According to ωB97X-D3(BJ), gaseous NbF4(OtBu)⁻ (doublet, anion of: (tert-butoxo)tetrafluoroniobium) has a largest F-Nb-O angle of 113 degrees.